compound  symmetry  case  theory  remark  result
Sr₂CoO₂Br₂  I4/mmm, tetragonal  -  LDA  -  density of states within about 0.4 eV of the Fermi level 0.600 states/eV per atom; spin polarisation near the Fermi level -84.98 %; largest spin moment on one atom 2.076 μB
L12 PtNi₃  -  Sc incorporated on the Ni sublattice, 1 in 24  r2SCAN  doubtful  substitution energy -1.8 eV